DFT results

Within r²SCAN, the (100) face of Al2NiNb (I-4m2, no. 119) (5.7 Å film) is found to have a vacuum work function of 4.29 eV.
The (001) surface of MnTe2 (Pa-3) (6.3 Å film) was studied in GGA-PBE, where its vacuum work function equals 4.33 eV.
Within LDA, the (11-20) surface of SrAgCuSi (R3m) (6.3 Å film) is found to have a vacuum work function of 2.79 eV.
A thin film exposing the (10-10) face of GaP (about 10 Å thick, with Sb for the outermost P) was studied in GGA-PBEsol, where its vacuum work function equals 3.84 eV.
A 2D sheet of SnCuO2 (P4mm, no. 99) (2 layers) was studied in LDA+U, where its vacuum work function equals 5.50 eV.
The (010) face of Sb2Te3 (Immm, no. 71) (6.3 Å film) was studied in GGA-PBEsol, where its vacuum work function equals 4.05 eV. Measurements on Sb2Te3 (R-3m) find a work function of 4.45 eV (bulk material value).
Within GGA-PBEsol, the (111) face of Nb (6.6 Å film) is found to have a vacuum work function of 3.69 eV. In experiments on the (111) surface of Nb (Im-3m), the work function is 4.36 eV (bcc, single crystal, (111) face).
Within GGA-PBE, the (100) face of WHf3O8 (Cmmm, no. 65) (6.8 Å film) is found to have a vacuum work function of 4.27 eV.
Within rev-vdW-DF2, the (110) face of NbTiSi4 (F222, no. 22) (8.4 Å film) is found to have a vacuum work function of 4.48 eV.
Within GGA-PBE, the (100) surface of Sc4AlN5 (C2/m) (4.5 Å film) is found to have a vacuum work function of 3.50 eV.
Within PW91, the (110) surface of NbC (F-43m) (3.4 Å film) is found to have a vacuum work function of 4.27 eV. Measurements on NbC (Fm-3m) find a work function of 3.8 eV.
The (110) face of In3K (Fm-3m, no. 225) (10.7 Å film) was studied in GGA-PBEsol, where its vacuum work function equals 2.69 eV.
The (110) face of TiHfSi2 (P2_1/m, no. 11) (15.1 Å film) was studied in GGA-PBEsol, where its vacuum work function equals 3.44 eV.
A thin film exposing the (010) face of Al2Ti (about 12 Å thick, with Si for the outermost Al) was studied in GGA-PBEsol, where its vacuum work function equals 3.97 eV.
Within GGA-PBEsol, the (010) face of MoWTa (Fmm2, no. 42) (11.3 Å film) is found to have a vacuum work function of 4.76 eV.
Within LDA, the (11-20) face of Ti2C (R-3m, no. 166) (6.1 Å film) is found to have a vacuum work function of 3.37 eV.
Within LDA, the (11-20) face of InAgAu3 (P3m1, no. 156) (9.2 Å film) is found to have a vacuum work function of 4.94 eV.
Within GGA-PBEsol, a thin film exposing the (111) face of Ta (about 10 Å thick) is found to have a vacuum work function of 3.91 eV.
Within PBE+D3(BJ), a 2D sheet of InSbSTe2 (R3m, no. 160) (2 layers) (remark: doubtful) is found to have a vacuum work function of 5.59 eV.
The (100) face of Pt2Mo-type Ni2V (7.5 Å film) was studied in rev-vdW-DF2, where its vacuum work function equals 4.69 eV.
A 2D sheet of ReSTe (R3m, no. 160) (4 layers) was studied in GGA-PBEsol (remark: doubtful), where its vacuum work function equals 4.64 eV.
A sheet of FeCoTe2 (P-4m2) (3 layers) was studied in rev-vdW-DF2 (remark: doubtful), where its vacuum work function equals 4.18 eV.
Fe substituting for Cr in a sheet of CrMn2O6 (1 in 4) was studied in GGA-PBEsol, where its vacuum work function equals 7.29 eV.
The (010) face of Mo3V (Cmmm, no. 65) (4.4 Å film) was studied in GGA-PBE, where its vacuum work function equals 4.21 eV.